Simulation summary

Calculations on amorphous Mo41B40W19 with r²SCAN (remark: a learned potential made the glass) yield a DC electrical resistivity at room temperature in the Kubo–Greenwood formalism of 154 μΩ-cm.
Calculations on non-crystalline Mo0.72Ti0.16Si0.12 with r²SCAN (remark: a learned potential made the glass) yield a DC electrical resistivity at room temperature in the Kubo–Greenwood formalism of 132 μΩ-cm.
With r²SCAN, we obtain for non-crystalline Mo0.44Zn0.18Al0.12B0.26 (remark: a learned potential made the glass) a DC electrical resistivity at room temperature in the Kubo–Greenwood formalism of 183 μΩ-cm.
With r²SCAN, we obtain for non-crystalline Ni0.52Nb0.19Si0.29 (remark: a learned potential made the glass) a DC electrical resistivity at room temperature in the Kubo–Greenwood formalism of 190 μΩ-cm.
With r²SCAN, we obtain for non-crystalline Ta0.76Ti0.24 (remark: a learned potential made the glass; some cells are partly ordered) a DC electrical resistivity at room temperature in the Kubo–Greenwood formalism of 147 μΩ-cm.
Calculations on non-crystalline W0.55Mo0.45 with r²SCAN (remark: a learned potential made the glass; some cells are partly ordered) yield a DC electrical resistivity at room temperature in the Kubo–Greenwood formalism of 111 μΩ-cm.
With r²SCAN, we obtain for non-crystalline Zr0.62Nb0.22Si0.06P0.1 (remark: a learned potential made the glass) a DC electrical resistivity at room temperature in the Kubo–Greenwood formalism of 168 μΩ-cm.
With r²SCAN, we obtain for amorphous W56Cu39P5 (remark: a learned potential made the glass; some cells are partly ordered) a DC electrical resistivity at room temperature in the Kubo–Greenwood formalism of 157 μΩ-cm.